{"formula": "Cs4BiSbO5", "sg": "P-1", "xc": "r²SCAN+rVV10", "net moment [μB per atom]": 0.00}
{"formula": "Pa3O", "sg": "Immm", "xc": "r2SCAN", "net moment [μB per atom]": 0.00}